Simulation summary

crystal; space group; case; theory; result
ordered Sn0.5Ge0.25Si0.25; Pmm2; P = 1 GPa; SCAN; density of states within about 0.2 eV of the Fermi energy 0.042 states/eV per atom
SrB2C2; I4/mcm; constrained to the CaB2C2 lattice; r2SCANh; calculated smallest direct gap 1.487 eV